We ran r²SCAN on rhombohedral Ir<sub>6</sub>Te<sub>3</sub>S in No. 146 and found that its volume is 19.1 Å³/atom.
We ran OFR2 on orthorhombic Rh<sub>5</sub>Si<sub>3</sub> in No. 55 and found that its density of states within about 0.4 eV of the Fermi level is 0.474 states/eV per atom.
We ran LDA on orthorhombic W<sub>3</sub>Mo<sub>3</sub>Al<sub>2</sub> in No. 25 and found that its volume is 14.8 Å³/atom.
When the (001) surface of Ba3Ag2Zn4 in C2/m (8.9 Å film) is calculated with BEEF-vdW (remark: doubtful: it includes the strain energy of another functional's geometry), the surface energy is 0.47 J/m2.
We ran SOGGA on a neutral Pd interstitial in Pd7SnSb2 in I4/mmm (30-atom cell, from the pure elements) (remark: doubtful: it includes the strain energy of another functional's geometry) and found that its formation energy is -0.72 eV.
When a neutral Ge vacancy in RhAl6Ge2 in P31m (54-atom cell) is calculated with GGA-PBEsol, the density of states within about 0.4 eV of the Fermi level is 0.248 states/eV per atom.
When a substitutional copper impurity at the palladium site (next to 8 Pd and 4 W) in tetragonal WPd<sub>7</sub> in No. 139 (3.57% Cu doping) is calculated with HSE06, the density of states within about 0.4 eV of the Fermi level is 0.561 states/eV per atom.
When tetragonal CdHg<sub>3</sub>Te<sub>4</sub> in No. 115 is calculated with PBEsol0, the calculated widest gap near the Fermi level is 0.625 eV and the calculated gap between filled and empty levels is 0.625 eV.
We ran HSE06+D3(BJ) on a neutral native tin interstitial in orthorhombic ZrSnS<sub>3</sub>Se in No. 31 (24-site supercell, all Δμ = 0 relative to the elemental phases) (remark: doubtful: it includes the strain energy of another functional's geometry) and found that its formation energy is -0.59 eV.
We ran HSE06 on tetragonal Au<sub>4</sub>Si in No. 121 and found that its calculated band gap is 0.00 eV.
We ran PET-OMat-S (machine-learned potential) on hexagonal Y<sub>6</sub>Ni<sub>2</sub>LiCu<sub>3</sub>Al<sub>6</sub> in No. 174 and found that its volume is 19.2 Å³/atom.
When AgAuCu12Ga2 in Imm2 is calculated with r²SCAN (remark: doubtful: it includes the strain energy of another functional's geometry), the formation energy is -0.04 eV/atom.